{"compound": "Ti5Os", "space_group": "C2/m", "system": "(001) surface", "method": "r2SCAN", "surface energy per unit area [J/m2]": 2.3}
{"compound": "Ga3AlBi4", "space_group": "P-43m", "system": "(110) surface", "method": "r2SCAN", "surface energy per unit area [J/m2]": 0.4}
{"compound": "BiRhTe", "space_group": "Pca2_1, no. 29", "system": "(001)-oriented surface", "method": "r2SCAN+rVV10", "surface energy per unit area [J/m2]": 1.0}
{"compound": "Al2BiAs", "space_group": "P-4m2, no. 115", "system": "(110)-oriented surface", "method": "r2SCAN+rVV10", "surface energy per unit area [J/m2]": 0.8}
{"compound": "RbCu3O2", "space_group": "P-3m1", "system": "(0001) surface", "method": "r2SCAN", "surface energy per unit area [J/m2]": 0.3}
{"compound": "RhCu2Ga7", "space_group": "P4/mnc, no. 128", "system": "(103)-oriented surface", "method": "r2SCAN", "surface energy per unit area [J/m2]": 0.9}
{"compound": "Sc4GaS3", "space_group": "P6_3/mmc, no. 194", "system": "(20-23)-oriented surface", "method": "r2SCAN", "surface energy per unit area [J/m2]": 1.0}
{"compound": "Sb3AsTe6", "space_group": "P2_1/m, no. 11", "system": "(10-2)-oriented surface", "method": "r2SCAN+rVV10", "surface energy per unit area [J/m2]": 0.2}
{"compound": "In5Te6", "space_group": "C2/m, no. 12", "system": "(130)-oriented surface", "method": "r2SCAN+rVV10", "surface energy per unit area [J/m2]": 0.5}
{"compound": "BaSr3Bi2O", "space_group": "I4mm", "system": "(107) surface", "method": "r2SCAN+rVV10", "remark": "may be polar", "surface energy per unit area [J/m2]": 0.8}
{"compound": "Zr3NbC4", "space_group": "Cmmm, no. 65", "system": "(201)-oriented surface", "method": "r2SCAN", "surface energy per unit area [J/m2]": 1.6}
{"compound": "Nb4V2Si5", "space_group": "Ibam, no. 72", "system": "(010)-oriented surface", "method": "r2SCAN", "surface energy per unit area [J/m2]": 2.1}
{"compound": "BaAuSn", "space_group": "Imm2, no. 44", "system": "(121)-oriented surface", "method": "r2SCAN", "remark": "perhaps lowered by a distortion", "surface energy per unit area [J/m2]": 0.6}
{"compound": "bismuth tetrathiophosphate", "space_group": "Ibca, no. 73", "system": "(112)-oriented surface", "method": "r2SCAN+rVV10", "surface energy per unit area [J/m2]": 0.3}
{"compound": "DyB2C2", "space_group": "P4/mbm, no. 127", "system": "(001)-oriented surface", "method": "PBEsol", "surface energy per unit area [J/m2]": 1.9}
{"compound": "Al2SeO6", "space_group": "P4_2/mnm, no. 136", "system": "(210)-oriented surface", "method": "r2SCAN", "remark": "may be polar", "surface energy per unit area [J/m2]": 1.5}
{"compound": "BaZnSbF", "space_group": "P4/nmm, no. 129", "system": "(102)-oriented surface", "method": "r2SCAN", "surface energy per unit area [J/m2]": 0.4}
{"compound": "K3Se5", "space_group": "P1, no. 1", "system": "(011)-oriented surface", "method": "r2SCAN", "remark": "perhaps lowered by a distortion", "surface energy per unit area [J/m2]": 0.2}
{"compound": "Mg2Pd3Sb", "space_group": "P-3m1, no. 164", "system": "(0001)-oriented surface", "method": "r2SCAN", "surface energy per unit area [J/m2]": 1.0}
{"compound": "LiTiGa6", "space_group": "P4/mmm, no. 123", "system": "(111)-oriented surface", "method": "r2SCAN", "surface energy per unit area [J/m2]": 0.8}
{"compound": "MgCd3Te4", "space_group": "P-43m", "system": "(210) surface", "method": "r2SCAN+rVV10", "surface energy per unit area [J/m2]": 0.5}
{"compound": "HgCd4S5", "space_group": "R3m, no. 160", "system": "(11-23)-oriented surface", "method": "r2SCAN", "surface energy per unit area [J/m2]": 0.5}
{"compound": "Nb2Co", "space_group": "I4/mcm", "system": "(101) surface, no spin", "method": "r2SCAN", "surface energy per unit area [J/m2]": 2.7}
{"compound": "ScAsO3", "space_group": "R3m, no. 160", "system": "(10-11)-oriented surface", "method": "r2SCAN", "surface energy per unit area [J/m2]": 0.8}